| formula | space group | theory | result |
|---|---|---|---|
| Ga2Se5 | C2/m | HSE06 | calculated band-gap energy 1.86 eV |
| Li1 Ni5 | C2/m | r2SCAN | largest site-resolved magnetic moment 0.77 Bohr magnetons; magnetization 0.59 T; absolute spin polarisation at the Fermi level 67 %; E(lowest non-FM order) − E(FM) 49 meV per magnetic atom |